Calculated properties

With r²SCAN, we obtain for BaSi6N8 [Imm2] a formation enthalpy of -1.32 eV atom⁻¹.